Ba<sub>3</sub>Au<sub>9</sub>Sn<sub>2</sub> (Immm)
functional: r2SCAN
mean Bader basin volume (Ba): 24.8 Å³
mean Bader basin volume (Au): 25.1 Å³
mean Bader basin volume (Sn): 22.2 Å³

SnGe<sub>2</sub>Se<sub>3</sub> (P3m1)
functional: r2SCAN+rVV10
mean Bader basin volume (Sn): 23.8 Å³
mean Bader basin volume (Ge): 19.0 Å³
mean Bader basin volume (Se): 28.0 Å³

SrPtP<sub>2</sub> (Cmcm)
functional: r2SCAN
mean Bader basin volume (Sr): 18.3 Å³
mean Bader basin volume (Pt): 23.5 Å³
mean Bader basin volume (P): 20.7 Å³

RhPdCuGe (F-43m)
functional: r2SCAN
mean Bader basin volume (Rh): 15.6 Å³
mean Bader basin volume (Pd): 15.1 Å³
mean Bader basin volume (Cu): 10.4 Å³
mean Bader basin volume (Ge): 12.7 Å³

MgCuAs (P4/nmm)
functional: r2SCAN
mean Bader basin volume (Mg): 6.1 Å³
mean Bader basin volume (Cu): 13.8 Å³
mean Bader basin volume (As): 29.3 Å³

CdCu4Ho (F-43m)
functional: r2SCAN
mean Bader basin volume (Ho): 15.2 Å³
mean Bader basin volume (Cu): 14.1 Å³
mean Bader basin volume (Cd): 18.8 Å³

MnRhVSe4 (P1)
functional: r2SCAN
mean Bader basin volume (Mn): 12.1 Å³
mean Bader basin volume (Rh): 15.5 Å³
mean Bader basin volume (V): 10.5 Å³
mean Bader basin volume (Se): 25.3 Å³

Sc<sub>5</sub>MgPd<sub>6</sub> (Immm)
functional: r2SCAN
mean Bader basin volume (Sc): 10.7 Å³
mean Bader basin volume (Mg): 6.1 Å³
mean Bader basin volume (Pd): 25.2 Å³

Pd<sub>8</sub>GaAl<sub>2</sub> (C2/m)
functional: r2SCAN
mean Bader basin volume (Pd): 17.1 Å³
mean Bader basin volume (Ga): 12.2 Å³
mean Bader basin volume (Al): 5.9 Å³

Nb2Fe3Ir (R-3m)
functional: r2SCAN
mean Bader basin volume (Nb): 14.7 Å³
mean Bader basin volume (Fe): 12.2 Å³
mean Bader basin volume (Ir): 20.0 Å³

SrPd2F11 (I4/mcm)
functional: r2SCAN
mean Bader basin volume (Sr): 16.9 Å³
mean Bader basin volume (Pd): 10.0 Å³
mean Bader basin volume (F): 14.5 Å³

ScPdPtAg (Pmmm)
functional: r2SCAN
mean Bader basin volume (Sc): 9.9 Å³
mean Bader basin volume (Pd): 17.8 Å³
mean Bader basin volume (Pt): 21.1 Å³
mean Bader basin volume (Ag): 16.4 Å³

SrV<sub>3</sub>O<sub>8</sub> (C2/m)
functional: r2SCAN+U
mean Bader basin volume (Sr): 17.8 Å³
mean Bader basin volume (V): 7.3 Å³
mean Bader basin volume (O): 16.0 Å³

Y<sub>4</sub>Ni<sub>2</sub>GaGe<sub>4</sub> (C2/m)
functional: r2SCAN
mean Bader basin volume (Y): 15.8 Å³
mean Bader basin volume (Ni): 15.9 Å³
mean Bader basin volume (Ga): 25.5 Å³
mean Bader basin volume (Ge): 23.1 Å³

La<sub>6</sub>Co<sub>3</sub>Ag (P2<sub>1</sub>/m)
functional: r2SCAN
mean Bader basin volume (La): 28.0 Å³
mean Bader basin volume (Co): 25.8 Å³
mean Bader basin volume (Ag): 35.0 Å³

ZnGa<sub>6</sub>Sn (P-1)
functional: r2SCAN
mean Bader basin volume (Zn): 16.0 Å³
mean Bader basin volume (Ga): 18.9 Å³
mean Bader basin volume (Sn): 24.8 Å³

BaIrH5 (Pna21)
functional: r2SCAN
mean Bader basin volume (Ba): 25.4 Å³
mean Bader basin volume (Ir): 19.8 Å³
mean Bader basin volume (H): 7.1 Å³

K<sub>3</sub>TlMn<sub>2</sub>Br<sub>9</sub> (P-3m1)
functional: r2SCAN+U+rVV10
mean Bader basin volume (K): 25.4 Å³
mean Bader basin volume (Tl): 23.7 Å³
mean Bader basin volume (Mn): 11.7 Å³
mean Bader basin volume (Br): 39.5 Å³

ScZr3Sn2 (P-4m2)
functional: r2SCAN
mean Bader basin volume (Sc): 12.7 Å³
mean Bader basin volume (Zr): 19.9 Å³
mean Bader basin volume (Sn): 33.3 Å³

K<sub>3</sub>Ce<sub>2</sub>PuSe<sub>6</sub> (C2/m)
functional: r2SCAN+rVV10
mean Bader basin volume (K): 21.6 Å³
mean Bader basin volume (Ce): 21.5 Å³
mean Bader basin volume (Pu): 22.0 Å³
mean Bader basin volume (Se): 39.8 Å³

BaCeCl<sub>6</sub> (C2/m)
functional: r2SCAN+rVV10
mean Bader basin volume (Ba): 27.9 Å³
mean Bader basin volume (Ce): 17.6 Å³
mean Bader basin volume (Cl): 31.9 Å³

ScCuIn (P-62m)
functional: r2SCAN
mean Bader basin volume (Sc): 12.0 Å³
mean Bader basin volume (Cu): 19.7 Å³
mean Bader basin volume (In): 23.5 Å³

Na<sub>3</sub>NpHf<sub>2</sub>N<sub>6</sub> (C2/m)
functional: r2SCAN
mean Bader basin volume (Na): 8.4 Å³
mean Bader basin volume (Np): 14.0 Å³
mean Bader basin volume (Hf): 10.9 Å³
mean Bader basin volume (N): 16.1 Å³

MnTiSb<sub>2</sub>O<sub>8</sub> (Cmmm)
functional: r2SCAN+U
mean Bader basin volume (Mn): 9.4 Å³
mean Bader basin volume (Ti): 6.9 Å³
mean Bader basin volume (Sb): 9.2 Å³
mean Bader basin volume (O): 12.9 Å³

Mg<sub>5</sub>AlSn<sub>4</sub> (P4/mmm)
functional: r2SCAN
mean Bader basin volume (Mg): 7.7 Å³
mean Bader basin volume (Al): 35.4 Å³
mean Bader basin volume (Sn): 37.9 Å³

CmRuCu (Imma)
functional: r2SCAN
mean Bader basin volume (Cm): 18.9 Å³
mean Bader basin volume (Ru): 18.6 Å³
mean Bader basin volume (Cu): 14.0 Å³

ScHfFeRh (P4mm)
functional: r2SCAN
mean Bader basin volume (Sc): 10.4 Å³
mean Bader basin volume (Hf): 13.4 Å³
mean Bader basin volume (Fe): 18.4 Å³
mean Bader basin volume (Rh): 22.1 Å³

Li<sub>4</sub>AgI<sub>5</sub> (P3m1)
functional: r2SCAN+rVV10
mean Bader basin volume (Li): 4.1 Å³
mean Bader basin volume (Ag): 25.1 Å³
mean Bader basin volume (I): 56.2 Å³

Cu3Bi (P-3m1)
functional: r2SCAN+rVV10
mean Bader basin volume (Cu): 12.3 Å³
mean Bader basin volume (Bi): 30.3 Å³

Np<sub>2</sub>H<sub>2</sub>SeS (P-3m1)
functional: r2SCAN
mean Bader basin volume (Np): 19.7 Å³
mean Bader basin volume (H): 7.0 Å³
mean Bader basin volume (Se): 27.2 Å³
mean Bader basin volume (S): 23.3 Å³

Ni<sub>8</sub>Pt<sub>2</sub>Sn (C2/m)
functional: r2SCAN
mean Bader basin volume (Ni): 10.9 Å³
mean Bader basin volume (Pt): 16.4 Å³
mean Bader basin volume (Sn): 14.8 Å³

ZrCoGe (Pnma)
functional: r2SCAN
mean Bader basin volume (Zr): 14.1 Å³
mean Bader basin volume (Co): 14.0 Å³
mean Bader basin volume (Ge): 18.7 Å³